compound & symmetry & case & functional & remark & result & observed \\
\hline
Y$_{2}$O & P6$_{3}$mc & - & r2SCAN & - & volume 21 Å³ per atom & - \\
NbRhGe & F$\bar{4}$3m & uniaxial strain ε = +1% along [110] & revM11 & - & computed smallest direct gap 6.298 eV & - \\
LaFe2Si2 & I4/mmm & - & CHGNet 0.3.0 (machine-learned potential) & - & volume 17 Å³ per atom & - \\
ordered In$_{0.6}$Al$_{0.4}$N & I$\bar{4}$m2 & - & PBEsol+D3 & - & computed smallest direct gap 0.610 eV & In0.6Al0.4N (alloy, P63mc): optical gap 2.3 eV (film, 298 K, apparent gap, high residual carrier concentration, optical transmittance) \\
CsNaIn$_{2}$O$_{2}$ & Cm & - & HSE06 & - & volume 26 Å³ per atom & - \\
Mg2Zn2SnPbO8 & C2/m & - & LDA & doubtful: it includes the strain energy of another functional's geometry & formation energy -2.1 eV per atom & - \\
Sc$_{6}$SbAs$_{3}$Se$_{2}$ & C2 & - & PBEsol & - & formation energy -1.5 eV per atom & - \\
CdZnSn$_{2}$As$_{4}$ & I$\bar{4}$ & pressure: 1.5 GPa & r2SCAN & - & volume 26 Å³ per atom & - \\